First-principles data

At the Boltzmann equation in r2SCAN+rVV10 level, Rb2Ge2Se5 (C2/c, no. 15) (temperature: 200) shows a lattice thermal conductivity (κxx + κyy + κzz)/3 at 200 K (r2SCAN, BTE) of 0.31 W/(m K), a smallest eigenvalue of the κL tensor at 200 K (r2SCAN-BTE) of 0.26 W/(m K), a κL anisotropy (max/min) at 200 K from the r²SCAN phonon BTE of 1.60, a mean fractional phonon linewidth at T = 200 K from r²SCAN Boltzmann transport calculations of 3.2 % and a r2SCAN BTE coherent share of κ_lat at 200 K of 41 %.